Computed values

According to LAK on r²SCAN geometries, an In atom (bonded to 6 O at 2.14 to 2.26 Å) in amorphous In-Zn oxide (In:Zn = 5:1) (defect-free, quenched sample 7) (remark: such values missed their lab check, which had only other elements; a learned potential made the glass) has a ¹¹⁵In NMR quadrupolar coupling parameter C_Q of 98 MHz.
According to r²SCAN with semicore states, an In atom (bonded to 5 O at 2.10 to 2.16 Å) in amorphous In-Zn oxide (In:Zn = 2:1) (defect-free, quenched sample 7) (remark: such values missed their lab check, which had only other elements; a learned potential made the glass) has a ¹¹⁵In NMR quadrupolar coupling parameter C_Q of -142 MHz.
According to r²SCAN with semicore states, an In atom (bonded to 5 O at 2.05 to 2.36 Å) in amorphous In-Ga-Zn oxide (In:Ga:Zn = 2:3:1) (defect-free, quenched sample 4) (remark: such values missed their lab check, which had only other elements; a learned potential made the glass) has a ¹¹⁵In NMR quadrupolar coupling parameter C_Q of 272 MHz.
At the r2SCAN level, an In atom (bonded to 6 O; 3.17 Å from the defect) at an O vacancy (charge 0; the missing O was bonded to 2 In, 1 Ga and 1 Zn; nearest metals Zn at 1.5 Å, Ga at 1.7 Å, In at 2.2 Å, In at 2.7 Å and In at 3.2 Å) in amorphous In-Ga-Zn oxide (In:Ga:Zn = 3:2:1) (remark: such values missed their lab check, which had only other elements; a learned potential made the glass; the sign means little, as η is near 1) shows a ¹¹⁵In NMR quadrupolar coupling parameter C_Q of 277 MHz and an EFG asymmetry parameter η of 0.91.
At the LAK on r²SCAN geometries level, an In atom (bonded to 5 O; 3.22 Å from the defect) at interstitial H (charge -1; as H on metal; nearest metals In at 1.7 Å, In at 3.1 Å, In at 3.1 Å, In at 3.2 Å and In at 3.5 Å) in In2O3 (amorphous) (remark: such values missed their lab check, which had only other elements; a learned potential made the glass; usually not the lowest form at this charge; includes a lasting rearrangement of the glass) shows a ¹¹⁵In NMR quadrupolar coupling parameter C_Q of 359 MHz.
According to LAK on r²SCAN geometries, an In atom (bonded to 6 O at 2.09 to 2.65 Å) in amorphous InGaO_x (In/Ga = 2/1) (defect-free, quenched sample 3) (remark: such values missed their lab check, which had only other elements; a learned potential made the glass) has a ¹¹⁵In NMR quadrupolar coupling parameter C_Q of -182 MHz.
At the r2SCAN level, an In atom (bonded to 6 O; 3.60 Å from the defect) at an O vacancy (charge +2; the missing O was bonded to 2 In and 1 Ga; nearest metals In at 2.3 Å, In at 2.4 Å, Ga at 3.3 Å, In at 3.4 Å and In at 3.6 Å) in amorphous InGaO_x (In/Ga = 1/1) (remark: such values missed their lab check, which had only other elements; a learned potential made the glass) shows a ¹¹⁵In NMR quadrupolar coupling parameter C_Q of 174 MHz and an EFG asymmetry parameter η of 0.88.
According to r²SCAN with semicore states, an In atom (bonded to 6 O at 2.04 to 2.53 Å) in a-InGaZnO (In:Ga:Zn = 3:1:1) (defect-free, quenched sample 7) (remark: such values missed their lab check, which had only other elements; a learned potential made the glass) has a ¹¹⁵In NMR quadrupolar coupling parameter C_Q of -347 MHz.